First-principles data

According to DFT-PBEsol, a (11-20) slab of MoN$_2$Zr (space group P-6m2, hexagonal) (8.8 Å thick film) has a density of states N(E) averaged over approximately E$_F$ ± 0.2 eV of 0.498 states/eV per atom.

According to DFT-PBE, a (110) slab of L10 NiPt (space group P4/mmm, tetragonal) (9.6 Å thick film) has a density of states N(E) averaged over approximately E$_F$ ± 0.2 eV of 1.548 states/eV per atom, a DOS spin polarization near E$_F$ of -59.18 % and a maximum site-projected spin moment of 0.813 Bohr magnetons.

At the DFT-PBE level, a (110) slab of AlFe$_3$ (thickness: approx. 8 Å) shows a density of states N(E) averaged over approximately E$_F$ ± 0.2 eV of 0.985 states/eV per atom, a DOS spin polarization near E$_F$ of -45.71 % and a maximum site-projected spin moment of 2.482 Bohr magnetons.

At the LDA (VWN) level, the (11-20) surface of TaN (space group P-6m2) (5.8 Å film) shows a density of states N(E) averaged over approximately E$_F$ ± 0.2 eV of 0.573 states/eV per atom.

At the DFT-PBEsol level, a (11-20) slab of Ti (space group P6/mmm, hexagonal) (9.0 Å thick film) shows a density of states N(E) averaged over approximately E$_F$ ± 0.2 eV of 1.523 states/eV per atom.

At the DFT (LDA) level, a (11-20) slab of millerite (NiS) (space group R3m, rhombohedral) (18.8 Å thick film) shows a density of states N(E) averaged over approximately E$_F$ ± 0.2 eV of 0.430 states/eV per atom.

At the DFT-PBEsol level, fcc Cu shows a density of states N(E) averaged over approximately E$_F$ ± 0.2 eV of 0.296 states/eV per atom and an avg. Fermi velocity v$_F$ of 10.98 10⁵ m/s.

According to DFT-r2SCAN, CuTi$_2$ (space group I4/mmm, tetragonal) has a density of states N(E) averaged over approximately E$_F$ ± 0.2 eV of 0.473 states/eV per atom and an avg. Fermi velocity v$_F$ of 3.609 10⁵ m/s.

According to DFT-r2SCAN, a (110) slab of AlCuNiRh (space group Pmm2, orthorhombic) (6.4 Å thick film) has a density of states N(E) averaged over approximately E$_F$ ± 0.2 eV of 0.784 states/eV per atom.

At the WC level, beta-SiZr (space group Cmcm, orthorhombic) shows a density of states N(E) averaged over approximately E$_F$ ± 0.2 eV of 0.275 states/eV per atom.

At the DFT-PBE level, a (100) slab of As$_2$CoFe (space group Pmn2$_1$, orthorhombic) (8.5 Å thick film) (remark: doubtful) shows a density of states N(E) averaged over approximately E$_F$ ± 0.2 eV of 1.030 states/eV per atom.

At the DFT-r2SCAN level, AgAlCu (space group Imm2, orthorhombic) shows a density of states N(E) averaged over approximately E$_F$ ± 0.2 eV of 0.209 states/eV per atom and an avg. Fermi velocity v$_F$ of 11.55 10⁵ m/s.

According to DFT-PBEsol, a (111) slab of Pt$_3$V (space group Pm-3m, cubic) (6.7 Å thick film) has a density of states N(E) averaged over approximately E$_F$ ± 0.2 eV of 1.218 states/eV per atom, a DOS spin polarization near E$_F$ of 47.44 % and a maximum site-projected spin moment of 1.192 Bohr magnetons.

At the DFT-PBEsol level, a (100) slab of NbTi (space group Cmmm, orthorhombic) (6.4 Å thick film) shows a density of states N(E) averaged over approximately E$_F$ ± 0.2 eV of 1.385 states/eV per atom.

According to DFT-PBEsol, a (010) slab of PtSi$_2$Ti (~9 Å thick, indexed on the ordered crystal's axes, outermost Si replaced by Ge) has a density of states N(E) averaged over approximately E$_F$ ± 0.2 eV of 0.622 states/eV per atom.

At the DFT-PBEsol level, a (11-20) slab of CSiV$_2$ (space group R-3m, rhombohedral) (5.7 Å thick film) shows a density of states N(E) averaged over approximately E$_F$ ± 0.2 eV of 0.837 states/eV per atom.